Computed values

Si(111), with one H on each top Si atom, etch step (*Si)Ge(OH)3 + H(g) → *Si• + GeH(OH)3(g) (H• breaking the last Ge-Si back bond, from the Ge side), 1.15 nm² cell; r²SCAN+rVV10; zero-point correction to the reaction energy (from the separated reactants to the separated products) 0.19 eV
hydroxylated wurtzite ZnO(0001), with 5.6 bridging OH per nm², reaction O-H* + SiCl4 → O-SiCl3* + HCl (first ligand exchange), 1.08 nm² cell; r²SCAN+rVV10 (remark: other bonds change too; the polar slab has an unscreened field); zero-point correction to the reaction energy (from the separated reactants to the separated products) -0.10 eV
otherwise H-saturated Ge(001)(2×1), reaction Sb(CH3)3(g) → Sb(CH3)2* + CH3* (dissociative adsorption) at the two atoms of one dimer (bare Ge and bare Ge), A = 2.56 nm² per surface cell; r²SCAN+rVV10 (remark: one fragment hasn't reached its own site; other bonds change too); zero-point correction to the reaction energy (from the separated reactants to the product) 0.06 eV
otherwise clean Si0.5Ge0.5(001)(2×1) of an unrelaxed epilayer lattice-locked to silicon, −2.0% biaxial strain, reaction SiH2Cl* → SiH2* + Cl* (decomposition of an adsorbed fragment; the group's Cl moves to a surface Si atom that is three or more bonds from its site, and its Si atom bonds to a surface Si atom that is two bonds from its site) at the two atoms of one dimer (Si-SiH2Cl and Si-Cl), A = 2.36 nm² per surface cell; r²SCAN+rVV10 (remark: a state with two lone dangling bonds may have a lower, spin-polarized form; one random arrangement of the alloy; the reference surface relaxed to a lower form); zero-point correction to the reaction energy 0.00 eV